Computed values

amorphous In-Zn oxide (In:Zn = 5:1), In atom (neighbours O at 2.04, 2.06 and 2.07 Å; nearest metal Zn at 3.09 Å; 1.73 Å from the defect) with the most spin in its sphere at an O vacancy (charge +1; the missing O was bonded to 1 In and 2 Zn; nearest metals In at 1.7 Å, Zn at 2.1 Å, Zn at 2.7 Å, In at 3.6 Å and In at 3.6 Å) by DFT (r2SCAN) (remark: a learned potential made the glass; this form is never the stable one in HSE06) → net s spin on the atom (in its PAW sphere) 0.111 electrons, net p spin on the atom (in its PAW sphere) 0.104 electrons, net d spin on the atom (in its PAW sphere) -0.001 electrons
a-InGaZnO4 model prepared by cooling at 3 K/ps, Zn atom (neighbours O at 1.93, 1.98, 2.09 and 2.17 Å; nearest metal In at 3.07 Å; 3.97 Å from the defect) at an O vacancy (charge +1; the missing O was bonded to 2 In, 1 Ga and 1 Zn; nearest metals Zn at 1.8 Å, In at 2.0 Å, Ga at 2.1 Å, In at 3.1 Å and Ga at 3.6 Å) by LAK on r2SCAN geometries (remark: a learned potential made the glass; it may ionize in a larger cell; this form is never the stable one in HSE06) → net s spin on the atom (in its PAW sphere) 0.006 electrons, net p spin on the atom (in its PAW sphere) 0.003 electrons, net d spin on the atom (in its PAW sphere) 0.000 electrons
gallium zinc oxide (amorphous, 2 Ga per 1 Zn), Ga atom (neighbours O at 1.83, 1.88 and 1.90 Å; H at 1.84 Å; nearest metal Ga at 2.75 Å; 1.64 Å from the defect) at an O vacancy holding one H (charge 0; as H on metal; the missing O was bonded to 3 Ga; nearest metals Ga at 1.6 Å, Ga at 1.9 Å, Ga at 2.1 Å, Ga at 3.6 Å and Ga at 3.6 Å) by LAK on r2SCAN geometries (remark: a learned potential made the glass; this form is never the stable one in HSE06) → net s spin on the atom (in its PAW sphere) 0.049 electrons, net p spin on the atom (in its PAW sphere) 0.051 electrons, net d spin on the atom (in its PAW sphere) 0.012 electrons
indium zinc oxide (amorphous, 1 In per 2 Zn), In atom (neighbours O at 2.05, 2.07, 2.08 and 2.30 Å; nearest metal Zn at 2.86 Å; 2.09 Å from the defect) at an O vacancy (charge +1; the missing O was bonded to 2 In and 1 Zn; nearest metals Zn at 1.7 Å, In at 2.1 Å, In at 2.1 Å, Zn at 2.9 Å and Zn at 3.2 Å) by LAK on r2SCAN geometries (remark: a learned potential made the glass; this form is never the stable one in HSE06) → net s spin on the atom (in its PAW sphere) 0.020 electrons, net p spin on the atom (in its PAW sphere) 0.034 electrons, net d spin on the atom (in its PAW sphere) 0.011 electrons
amorphous In-Ga-Zn oxide (In:Ga:Zn = 2:1:3), O atom (neighbours Ga at 1.86 Å (which has 3 O), In at 2.14 Å (5 O), In at 2.16 Å (6 O); 2.9 Å from the defect) at an O vacancy (charge +1; the missing O was bonded to 1 In, 1 Ga and 2 Zn; nearest metals Ga at 1.8 Å, Zn at 2.2 Å, Zn at 2.3 Å, In at 2.5 Å and Zn at 3.5 Å) by HSE06 on r2SCAN geometries (remark: a learned potential made the glass; this form is never the stable one in HSE06) → net s spin on the atom (in its PAW sphere) 0.005 electrons, net p spin on the atom (in its PAW sphere) 0.038 electrons
amorphous In-Ga-Zn oxide (In:Ga:Zn = 1:3:6), Zn atom (neighbours O at 1.90, 1.92 and 2.01 Å; nearest metal Ga at 2.83 Å; 2.14 Å from the defect) at an O vacancy (charge +1; the missing O was bonded to 1 Ga and 3 Zn; nearest metals Ga at 1.8 Å, Zn at 1.9 Å, Zn at 2.1 Å, Zn at 2.6 Å and Zn at 3.3 Å) by HSE06 on r2SCAN geometries (remark: a learned potential made the glass; this form is never the stable one in HSE06) → net s spin on the atom (in its PAW sphere) 0.008 electrons, net p spin on the atom (in its PAW sphere) 0.020 electrons, net d spin on the atom (in its PAW sphere) 0.012 electrons
amorphous Ga-Zn oxide (Ga:Zn = 1:1), H atom (neighbours Zn at 1.79 Å (which has 4 O), Zn at 1.90 Å (3 O), Zn at 2.21 Å (4 O); nearest O at 2.42 and 2.47 Å) with the most spin in its sphere at interstitial H (charge 0; as H on metal; nearest metals Zn at 1.8 Å, Zn at 1.9 Å, Zn at 2.2 Å, Zn at 2.6 Å and Zn at 2.8 Å) by HSE06 on r2SCAN geometries (remark: a learned potential made the glass; the structure isn't a minimum in HSE06; this form is never the stable one in HSE06) → net s spin on the atom (in its PAW sphere) 0.226 electrons
non-crystalline In–Ga–Zn oxide with [In]:[Ga]:[Zn] = 1:2:1, In atom (neighbours O at 2.09, 2.11, 2.15, 2.17 and 2.34 Å; nearest metal Ga at 3.04 Å; 4.83 Å from the defect) at an O vacancy holding two H (charge +1; as H2; the missing O was bonded to 1 In, 1 Ga and 1 Zn; nearest metals Ga at 2.0 Å, Zn at 2.0 Å, In at 2.9 Å, Ga at 3.1 Å and Ga at 3.2 Å) by DFT (r2SCAN) (remark: a learned potential made the glass; this form is never the stable one in HSE06) → net s spin on the atom (in its PAW sphere) 0.004 electrons, net p spin on the atom (in its PAW sphere) 0.000 electrons, net d spin on the atom (in its PAW sphere) 0.000 electrons
amorphous In-Zn oxide (In:Zn = 1:1), H atom (neighbours Zn at 1.77 Å (which has 4 O), In at 1.84 Å (4 O); nearest O at 2.38 and 2.39 Å) at an O vacancy holding one H (charge 0; as H on metal; the missing O was bonded to 2 In and 2 Zn; nearest metals In at 2.0 Å, Zn at 2.1 Å, In at 2.2 Å, Zn at 2.3 Å and Zn at 3.0 Å) by HSE06 on r2SCAN geometries (remark: a learned potential made the glass; it may ionize in a larger cell; this form is never the stable one in HSE06) → net s spin on the atom (in its PAW sphere) 0.004 electrons
indium zinc oxide (amorphous, 1 In per 3 Zn), O atom (neighbours Zn at 1.88 Å (which has 3 O), In at 2.13 Å (5 O), In at 2.26 Å (6 O), In at 2.41 Å (5 O); 2.52 Å from the defect) at an O vacancy (charge +1; the missing O was bonded to 2 In and 2 Zn; nearest metals Zn at 1.8 Å, In at 2.1 Å, Zn at 2.2 Å, In at 2.9 Å and Zn at 3.0 Å) by LAK on r2SCAN geometries (remark: a learned potential made the glass; it may ionize in a larger cell; this form is never the stable one in HSE06) → net s spin on the atom (in its PAW sphere) 0.006 electrons, net p spin on the atom (in its PAW sphere) 0.051 electrons
amorphous Ga2O3, Ga atom (neighbours O at 1.84, 1.87, 1.90, 2.00 and 2.10 Å; nearest metal Ga at 2.91 Å; 1.99 Å from the defect) at an O vacancy (charge +1; the missing O was bonded to 3 Ga; nearest metals Ga at 1.7 Å, Ga at 2.0 Å, Ga at 2.3 Å, Ga at 3.1 Å and Ga at 3.2 Å) by LAK on r2SCAN geometries (remark: a learned potential made the glass; this form is never the stable one in HSE06) → net s spin on the atom (in its PAW sphere) 0.003 electrons, net p spin on the atom (in its PAW sphere) 0.006 electrons, net d spin on the atom (in its PAW sphere) 0.008 electrons
indium gallium oxide (amorphous, 1 In per 2 Ga), Ga atom (neighbours O at 1.84, 1.94, 1.95 and 1.97 Å; nearest metal Ga at 2.68 Å; 1.86 Å from the defect) at an O vacancy (charge +1; the missing O was bonded to 3 Ga; nearest metals Ga at 1.6 Å, Ga at 1.9 Å, Ga at 2.2 Å, In at 3.2 Å and Ga at 3.7 Å) by HSE06 on r2SCAN geometries (remark: a learned potential made the glass; this form is never the stable one in HSE06) → net s spin on the atom (in its PAW sphere) 0.038 electrons, net p spin on the atom (in its PAW sphere) 0.050 electrons, net d spin on the atom (in its PAW sphere) 0.017 electrons